Calculated properties

## TaO2I (Cmcm)
r2SCAN+rVV10 results
magnetic moment: 0.0 μB/atom

## AgPb3BiTe5 (R3m)
r2SCAN+rVV10 results
magnetic moment: 0.0 μB/atom

## NaVO2(OH)2 (Pc)
r2SCAN results
magnetic moment: 0.0 μB/atom

## RbTaF6 (R-3)
r2SCAN results
magnetic moment: 0.0 μB/atom